Calculations on an O atom (bonded to 1 In, 2 Ga and 1 Zn; 3.01 Å from the defect) at an O vacancy holding two H (charge 0; as two H on metals; the missing O was bonded to 1 In and 2 Ga; nearest metals Ga at 2.0 Å, Ga at 2.0 Å, In at 2.4 Å, Zn at 2.9 Å and Zn at 3.0 Å) in amorphous InGaZnO4 with LAK on r²SCAN geometries (remark: such values missed their lab check; a learned potential made the glass) yield a quadrupole coupling C_Q of ¹⁷O of 3.64 MHz.